Cs2RbCl3 (space group P-3m1)
functional: r2SCAN+rVV10
formation energy: -2.31 eV per atom